formula; theory; forward barrier Ea,fwd, referenced to the adsorbed reactant [eV]
CH₃C(O)CHC(CH₂)O(a) → CH₂C(O)CHC(CH₂)O(a) + H(a) on the Rh(100) facet; RPBE//rev-vdW-DF2; 0.38